Formula & Symmetry & System & Theory & Result \\
\hline
Pt3Zn2Ga & Pmmm & (311) surface & r2SCAN+rVV10 & vacuum work function 5.04 eV \\
NaLaPt$_2$O$_6$ & P2$_1$/m, #11 & - & HSE06 with independent particles & HSE06 Abbe number 13.6; ε$_∞$ (HSE06-IPA) 5.62; α$_{HSE06}$(193 nm) 106.43 per μm \\
PdBi2 & Fm-3m & - & DFT-PBEsol & incompressibility 87 GPa \\
orthorhombic CrVO$_4$ & Cmcm, #63 & temperature: 300 & Boltzmann equation in r2SCAN & average phonon linewidth-to-frequency ratio at 300 K from the Boltzmann transport equation with r2SCAN 0.65 %; off-diagonal share of the lattice thermal conductivity at 300 K from r2SCAN Boltzmann transport 0.76 % \\